Simulation summary

[ωB97M-V/SMD//B3LYP-D4] TS2 of Nb–N bond breaking by HCl(aq), NbO(OH)2–NHNbO(OH)2 model cluster of an oxidized Nb nitride surface, 3 further explicit waters, etchant at 1 mol/L, its parts already together, a path on which the metal first binds the new group; at this point: Nb-N breaks and H transfer: Nb-N Wiberg bond order (bond to the leaving group) = 0.06, intrinsic atomic orbital charge on the central Nb = 1.75 e, intrinsic atomic orbital charge on the leaving N = -0.90 e
[ωB97M-V/SMD//B3LYP-D4] the first transition state in the aqueous cleavage of the Nb-N bond of NbO(OH)2-NHNbO(OH)2 (a cluster model of the oxidised surface of a nitride of Nb) by HF, 3 further explicit waters, etchant at 1 mol/L, a path on which the metal first binds the new group; at this point: Nb-F forms: Nb-N Wiberg bond order (bond to the leaving group) = 0.39, intrinsic atomic orbital charge on the central Nb = 1.83 e, intrinsic atomic orbital charge on the leaving N = -0.95 e, Nb-F Wiberg bond order (forming bond) = 0.04